Calculated properties

When ordered InP₀.₅As₀.₅ [P4̄m2, #115] is calculated with PBE+D3, the calculated E_g is 0.00 eV.

We ran MACE-MPA-0 (machine-learned potential) on Ta₂ZrCaO₈ [C2, #5] and found that its Voigt–Reuss–Hill shear modulus is 62.26 GPa and its Hill Young's modulus E_H is 164.5 GPa.

We ran r2SCAN on L12-ordered AgCu₃ ((001)-plane biaxial strain: +1%) and found that its average DOS within approximately ±0.2 eV of the Fermi level is 0.268 states/eV per atom, its strain energy per atom is 0.780 meV/atom and its mean biaxial stress (tension positive) is 1.119 GPa.

We ran PBE on zirconium silicate [I4₁/amd, #141] and found that its hole effective mass (harmonic mean over directions) is 2.493 m_e.

We ran GW (G₀W₀@LDA) on ordered Hf₀.₅Zr₀.₅O₂ [P4̄m2, #115] (+2% axial strain in the [001] direction) and found that its calculated min. direct gap is 6.173 eV.

We ran PBEsol on SnNiCo [P3m1, #156] and found that its average DOS within approximately ±0.2 eV of the Fermi level is 0.879 states/eV per atom, its spin polarization ratio near the Fermi energy is -23.26 % and its largest local magnetic moment (spin contribution) is 0.597 μ_B.

When CuGe [P6/mmm, #191] is calculated with PBE, the average volume per atom is 16.4 Å3/atom.

We ran PBEsol on Cu₃NF₃ [Pm3̄m, #221] and found that its average volume per atom is 10.2 Å3/atom.

We ran PBEsol on Sn₄Cu₄AgAu₃ [Amm2, #38] and found that its ΔE_f is -0.09 eV/atom.

We ran r2SCAN on ordered YIn₀.₅Ga₀.₅O₃ [P6̄m2, #187] (constrained to the Bi₂InGaO₆ lattice) and found that its calculated min. direct gap is 2.366 eV.

We ran MACE-MPA-0 (machine-learned potential) on CdZn2O3 [P3m1] and found that its average volume per atom is 13.8 Å3/atom.

We ran PBE on titanium orthosilicate [Cmmm, #65] (-0.75% axial strain in the [100] direction) and found that its strain energy per atom is 0.755 meV/atom and its uniaxial stress (tension positive) is -3.079 GPa.

When Au3In4Sn2 [P3m1] is calculated with LDA, the average DOS within approximately ±0.2 eV of the Fermi level is 0.358 states/eV per atom.

When Sn₃Cu₂Ni₆Pd [P3̄m1, #164] (pressure: 4.5 GPa) is calculated with PBEsol, the relative change in volume ΔV/V_0 is -2.365 %.

We ran r²SCAN+rVV10 on Ta2Nb2MoC5 [R-3m] and found that its average DOS within approximately ±0.2 eV of the Fermi level is 0.376 states/eV per atom.

When ordered Hf₀.₅Ti₀.₅O₂ [I4̄m2, #119] (pressure: 5 GPa) is calculated with SevenNet-0 (machine-learned potential), the wavenumber of the lowest-lying optical phonon at the Brillouin zone centre (negative if imaginary) is -102.9 1/cm.